We ran r2SCAN+U on CuNi2TeO6 (#1) (at 600 K) and found that its frequency below which heat is carried in 100 nm grains (50%) is 84 cm-1 and its frequency below which heat is carried in 100 nm grains (90%) is 179 cm-1.
When Na2PtSe2 (#36) (at 300 K) is calculated with r2SCAN, the frequency below which heat is carried in 100 nm grains (50%) is 51 cm-1 and the frequency below which heat is carried in 100 nm grains (90%) is 111 cm-1.
We ran r2SCAN+U on SrNi2O4 (P21/m) (at 600 K) and found that its frequency below which heat is carried in 100 nm grains (50%) is 98 cm-1 and its frequency below which heat is carried in 100 nm grains (90%) is 280 cm-1.
We ran r2SCAN on RbZn4As3 (#123) (at 300 K) and found that its frequency below which heat is carried in 100 nm grains (50%) is 47 cm-1 and its frequency below which heat is carried in 100 nm grains (90%) is 106 cm-1.
When RbYO2 (#166) (at 300 K) is calculated with r2SCAN, the frequency below which heat is carried in 100 nm grains (50%) is 110 cm-1 and the frequency below which heat is carried in 100 nm grains (90%) is 277 cm-1.
When AgB3O5 (#33) (at 300 K) is calculated with r2SCAN, the frequency below which heat is carried in 100 nm grains (50%) is 232 cm-1 and the frequency below which heat is carried in 100 nm grains (90%) is 578 cm-1.
When BaBOF3 (P21/c) (at 600 K) is calculated with r2SCAN, the frequency below which heat is carried in 100 nm grains (50%) is 124 cm-1 and the frequency below which heat is carried in 100 nm grains (90%) is 854 cm-1.
When Ca2VO3 (#164) (at 300 K) is calculated with r2SCAN+U, the frequency below which heat is carried in 100 nm grains (50%) is 187 cm-1 and the frequency below which heat is carried in 100 nm grains (90%) is 291 cm-1.
We ran r2SCAN on Ag2PdPt3S8 (#10) (at 300 K) and found that its frequency below which heat is carried in 100 nm grains (50%) is 58 cm-1 and its frequency below which heat is carried in 100 nm grains (90%) is 161 cm-1.
We ran r2SCAN+rVV10 on GeSiTe3 (P-31m) (at 300 K) and found that its frequency below which heat is carried in 100 nm grains (50%) is 39 cm-1 and its frequency below which heat is carried in 100 nm grains (90%) is 79 cm-1.
When La2YAgS5 (#36) (at 300 K) is calculated with r2SCAN, the frequency below which heat is carried in 100 nm grains (50%) is 75 cm-1 and the frequency below which heat is carried in 100 nm grains (90%) is 144 cm-1.
When pyrochlore Gd2Ge2O7 (at 600 K) is calculated with r2SCAN, the frequency below which heat is carried in 100 nm grains (50%) is 87 cm-1 and the frequency below which heat is carried in 100 nm grains (90%) is 298 cm-1.
When SrWN3 (#1) (at 600 K) is calculated with r2SCAN, the frequency below which heat is carried in 100 nm grains (50%) is 76 cm-1 and the frequency below which heat is carried in 100 nm grains (90%) is 170 cm-1.
We ran r2SCAN on Sr2Mg(BO3)2 (#12) (at 600 K) and found that its frequency below which heat is carried in 100 nm grains (50%) is 84 cm-1 and its frequency below which heat is carried in 100 nm grains (90%) is 323 cm-1.
We ran r2SCAN on SrZn(SO4)2 (#148) (at 300 K) and found that its frequency below which heat is carried in 100 nm grains (50%) is 74 cm-1 and its frequency below which heat is carried in 100 nm grains (90%) is 189 cm-1.
We ran r2SCAN on LiNd2OsO6 (P21/c) (at 600 K) and found that its frequency below which heat is carried in 100 nm grains (50%) is 57 cm-1 and its frequency below which heat is carried in 100 nm grains (90%) is 165 cm-1.
We ran r2SCAN on theta-AlF3 (at 600 K) and found that its frequency below which heat is carried in 100 nm grains (50%) is 112 cm-1 and its frequency below which heat is carried in 100 nm grains (90%) is 453 cm-1.
We ran r2SCAN+rVV10 on Ca2SnI6 (#162) (at 300 K) and found that its frequency below which heat is carried in 100 nm grains (50%) is 31 cm-1 and its frequency below which heat is carried in 100 nm grains (90%) is 61 cm-1.
We ran r2SCAN on ordered Ba0.8Ca0.2F2 (#87) (at 300 K) and found that its frequency below which heat is carried in 100 nm grains (50%) is 51 cm-1 and its frequency below which heat is carried in 100 nm grains (90%) is 122 cm-1.
We ran r2SCAN+rVV10 on Ag3NbSe4 (#215) (at 300 K) and found that its frequency below which heat is carried in 100 nm grains (50%) is 26 cm-1 and its frequency below which heat is carried in 100 nm grains (90%) is 53 cm-1.
When CuWO3F2 (#11) (at 600 K) is calculated with r2SCAN, the frequency below which heat is carried in 100 nm grains (50%) is 83 cm-1 and the frequency below which heat is carried in 100 nm grains (90%) is 734 cm-1.
When BaCa2Ti2H14 (#139) (at 300 K) is calculated with r2SCAN, the frequency below which heat is carried in 100 nm grains (50%) is 80 cm-1 and the frequency below which heat is carried in 100 nm grains (90%) is 200 cm-1.
When V2O5 (#12) (at 300 K) is calculated with r2SCAN+rVV10, the frequency below which heat is carried in 100 nm grains (50%) is 103 cm-1 and the frequency below which heat is carried in 100 nm grains (90%) is 446 cm-1.
We ran r2SCAN on Ba7Pt(BO3)6 (#148) (at 300 K) and found that its frequency below which heat is carried in 100 nm grains (50%) is 41 cm-1 and its frequency below which heat is carried in 100 nm grains (90%) is 118 cm-1.
When ordered PtSe0.5S1.5 (#12) (at 600 K) is calculated with r2SCAN+rVV10, the frequency below which heat is carried in 100 nm grains (50%) is 81 cm-1 and the frequency below which heat is carried in 100 nm grains (90%) is 134 cm-1.
When ZnVO3 (Cmcm) (at 300 K) is calculated with r2SCAN+U, the frequency below which heat is carried in 100 nm grains (50%) is 72 cm-1 and the frequency below which heat is carried in 100 nm grains (90%) is 463 cm-1.
When jeppeite (K2Ti6O13) (at 600 K) is calculated with r2SCAN, the frequency below which heat is carried in 100 nm grains (50%) is 89 cm-1 and the frequency below which heat is carried in 100 nm grains (90%) is 371 cm-1.
We ran r2SCAN+rVV10 on Rb2PtTe2 (#71) (at 300 K) and found that its frequency below which heat is carried in 100 nm grains (50%) is 37 cm-1 and its frequency below which heat is carried in 100 nm grains (90%) is 79 cm-1.
When GaSe2 (#2) (at 300 K) is calculated with r2SCAN+rVV10, the frequency below which heat is carried in 100 nm grains (50%) is 52 cm-1 and the frequency below which heat is carried in 100 nm grains (90%) is 113 cm-1.
When ZnTiTeO6 (#163) (at 300 K) is calculated with r2SCAN, the frequency below which heat is carried in 100 nm grains (50%) is 86 cm-1 and the frequency below which heat is carried in 100 nm grains (90%) is 337 cm-1.
When La2Si2O7 (P1) (at 300 K) is calculated with r2SCAN, the frequency below which heat is carried in 100 nm grains (50%) is 65 cm-1 and the frequency below which heat is carried in 100 nm grains (90%) is 249 cm-1.
We ran r2SCAN on Sr2CuF6 (#64) (at 300 K) and found that its frequency below which heat is carried in 100 nm grains (50%) is 76 cm-1 and its frequency below which heat is carried in 100 nm grains (90%) is 220 cm-1.